Crystal & Symmetry & Method & Remark & Result \\
\hline
triclinic C$_{9}$H$_{5}$O$_{5}$Re & P$\bar{1}$, no. 2 & r2SCAN+rVV10 & - & energy above hull 240 meV/atom; cohesive energy 5.63 eV/atom; density 2.73 g/cm³; formation energy with spin-orbit coupling -0.460 eV/atom \\
hexagonal As1 Ca2 P1 & P$\bar{6}$m2, no. 187 & r2SCAN+rVV10 & - & mean Bader charge (Ca) 1.42 e; mean Bader charge (As) -1.42 e; mean Bader charge (P) -1.42 e \\
orthorhombic intermetallic Y$_{3}$Pd & Pnma, no. 62 & r²SCAN & - & site moments (Pd) 0.03 μB \\
tetragonal intermetallic Au$_{2}$GaAl$_{3}$ & P$\bar{4}$m2, no. 115 & r²SCAN & - & width of hyperbolic range 0.00 eV; mean interband ε2 from 800 to 2500 nm 8.6 \\
monoclinic intermetallic Sc$_{6}$AgGa$_{3}$ & P2$_{1}$/m, no. 11 & r²SCAN & - & states at the Fermi level 0.70 per eV per atom \\
tetragonal intermetallic FeIr$_{6}$Ga & P4/mmm, no. 123 & r²SCAN & - & electrons per atom (filled shells, Ga 4p) 2.3; band centre from the Fermi level (filled shells, Ga 4p) -4.89 eV \\
cubic B7 Cl1 Cu3 O13 & F$\bar{4}$3c, no. 219 & r2SCAN shifted to the HSE06 gap & - & onset of direct absorption at 10 per μm 3.62 eV; direct absorption at 589 nm 0.00 per μm; efficiency of an ideal solar cell 0.5 μm thick by direct absorption 0.8 % \\
C9H11BrN2O4 & P21 & r2SCAN+rVV10 & - & formation energy -0.31 eV per atom \\
cubic rhodium arsenide (Rh$_{2}$As) & Fm$\bar{3}$m, no. 225 & r²SCAN & metallic, and in good metals electrons carry most of the heat & electronic thermal conductivity by Wiedemann Franz at 300 K 160 W/(m K); bulk over shear modulus 2.65; longitudinal sound speed 5.60 km/s; transverse sound speed 2.81 km/s; mean sound speed 3.15 km/s; Debye temperature 377 K; minimum lattice thermal conductivity 1.0 W/(m K) \\
hexagonal titanium zinc selenide (Ti$_{6}$ZnSe$_{2}$) & P$\bar{6}$2m, no. 189 & r²SCAN & - & interband ε2 (3 eV) 17; interband ε2 (5 eV) 6.6 \\
tetragonal cesium potassium cadmium bromide (CsK$_{2}$CdBr$_{5}$) & I4/mcm, no. 140 & r2SCAN+rVV10 & - & energy above hull 24 meV/atom; cohesive energy 2.95 eV/atom; density 3.91 g/cm³ \\
trigonal Br1 Cl1 Pu1 & P3m1, no. 156 & r2SCAN+rVV10 & - & band centre from the Fermi level (filled shells, Cl 3p) -5.56 eV \\